Simulation summary

* CsTa6C3Se6 in #162: r²SCAN density 8.22 g/cc, E_hull (compound itself excluded from the hull) -11 meV per atom, cohesive energy of the solid 6.38 eV atom⁻¹, DOS(EF) 0.31 per eV per atom
* ScMnSi in Pnma: r²SCAN density 4.28 g/cc, E_hull (compound itself excluded from the hull) -35 meV per atom, cohesive energy of the solid 4.65 eV atom⁻¹, DOS(EF) 0.61 per eV per atom [observed: ScMnSi (Fe2P type, P-62m): density = 4.44 g/cm³ (X-ray density, X-ray diffraction)]
* WC-type VN in #187: r²SCAN density 6.36 g/cc, E_hull (compound itself excluded from the hull) -188 meV per atom, cohesive energy of the solid 6.09 eV atom⁻¹, DOS(EF) 0.10 per eV per atom [observed: VN (Fm-3m): cohesive energy = 293 kcal/mol; VN (cubic, Fm-3m): density = 6.04 g/cm³]
* Al5C3N in P63mc: r²SCAN density 3.02 g/cc, E_hull (compound itself excluded from the hull) 55 meV per atom, cohesive energy of the solid 5.54 eV atom⁻¹ [observed: density = 3.039 g/cm³ (X-ray density, X-ray diffraction)]
* alpha-PbO2-type SnO2 in #60: r2SCAN+rVV10 density 7.08 g/cc, E_hull (compound itself excluded from the hull) 13 meV per atom, cohesive energy of the solid 4.99 eV atom⁻¹ [observed: SnO2 (P42/mnm): density = 6.99 g/cm³; SnO2 (tetragonal, P42/mnm): cohesive energy = 4.7372 eV per atom (0 K)]
* Ni2Cu2Zn3Ge in R-3m: r2SCAN+rVV10 density 8.89 g/cc, E_hull (compound itself excluded from the hull) 28 meV per atom, cohesive energy of the solid 3.56 eV atom⁻¹, DOS(EF) 0.35 per eV per atom
* PaTe3 in P21/m: r2SCAN+rVV10 density 7.85 g/cc, E_hull (compound itself excluded from the hull) -47 meV per atom, cohesive energy of the solid 4.48 eV atom⁻¹, DOS(EF) 0.21 per eV per atom
* K2AgNbS4 in Fddd: r2SCAN+rVV10 density 3.09 g/cc, E_hull (compound itself excluded from the hull) 38 meV per atom, cohesive energy of the solid 4.12 eV atom⁻¹
* Ba2Ge2BN in #44: r²SCAN density 4.84 g/cc, E_hull (compound itself excluded from the hull) 27 meV per atom, cohesive energy of the solid 4.71 eV atom⁻¹, DOS(EF) 0.19 per eV per atom
* Zn2PdO4 in P4122: r²SCAN density 6.52 g/cc, E_hull (compound itself excluded from the hull) -32 meV per atom, cohesive energy of the solid 3.79 eV atom⁻¹
* IrCu2Be15 intermetallic in #44: r²SCAN density 4.90 g/cc, cohesive energy of the solid 4.20 eV atom⁻¹, DOS(EF) 0.152 per eV per atom
* CsIr2B2 (cesium iridium boride) in #139: r2SCAN+rVV10 density 8.82 g/cc, E_hull (compound itself excluded from the hull) -70 meV per atom, cohesive energy of the solid 5.97 eV atom⁻¹, DOS(EF) 0.27 per eV per atom
* Li2CdZn2SnS6 in #81: r²SCAN density 3.63 g/cc, cohesive energy of the solid 3.32 eV atom⁻¹
* LuHf2ZrC2N2 in #51: r²SCAN density 11.15 g/cc, E_hull (compound itself excluded from the hull) 23 meV per atom, cohesive energy of the solid 7.51 eV atom⁻¹, DOS(EF) 0.15 per eV per atom
* LiB18N18 in #164, treated as non-magnetic: r2SCAN+D4 density 2.29 g/cc
* Sr3SnSeS3 in #8: r²SCAN density 4.08 g/cc, E_hull (compound itself excluded from the hull) 16 meV per atom, cohesive energy of the solid 4.45 eV atom⁻¹
* Ta29AsN50 in #38: r²SCAN density 9.80 g/cc, E_hull (compound itself excluded from the hull) 36 meV per atom, cohesive energy of the solid 7.11 eV atom⁻¹
* KVO3·H2O in #33: r²SCAN density 2.60 g/cc, E_hull (compound itself excluded from the hull) 13 meV per atom, cohesive energy of the solid 4.66 eV atom⁻¹
* Hf4WC5 in P63/mmc: r²SCAN density 13.32 g/cc, E_hull (compound itself excluded from the hull) 18 meV per atom, cohesive energy of the solid 8.03 eV atom⁻¹, DOS(EF) 0.08 per eV per atom
* Nb4AlSb2 (niobium aluminum antimonide) in #140: r²SCAN density 7.75 g/cc, E_hull (compound itself excluded from the hull) -15 meV per atom, cohesive energy of the solid 5.32 eV atom⁻¹, DOS(EF) 0.29 per eV per atom
* SrHfO3 (strontium hafnium oxide) in #62: r²SCAN density 7.65 g/cc, E_hull (compound itself excluded from the hull) -49 meV per atom, cohesive energy of the solid 7.00 eV atom⁻¹ [observed: density = 7.6 g/cm³ (orthorhombic perovskite)]
* Sc2O3 (scandium oxide) in #166: r²SCAN density 3.49 g/cc, cohesive energy of the solid 6.96 eV atom⁻¹ [observed: Sc2O3 (Ia-3): cohesive energy = 7.07 eV per atom (heats of formation); Sc2O3 (body-centred cubic, Ia-3): density = 3.864 g/cm³]
* Sm3YPt4O14 in R-3m: r2SCAN+rVV10 density 9.45 g/cc, E_hull (compound itself excluded from the hull) 0 meV per atom
* Ta2SbSe2 in #11: r2SCAN+rVV10 density 10.05 g/cc, E_hull (compound itself excluded from the hull) 18 meV per atom, cohesive energy of the solid 5.62 eV atom⁻¹, DOS(EF) 0.30 per eV per atom